First-principles data

At the DFT-r2SCAN level, the (110) surface of Nb2Cr4Si5 (Ibam) (ending in Si over Si and 3 Cr) shows a work function of 4.96 eV. According to DFT-r2SCAN, the monoclinic OSc6Zr2(201) surface (C2/m) (outermost layer Zr, subsurface Sc2O) has a work function of 3.50 eV.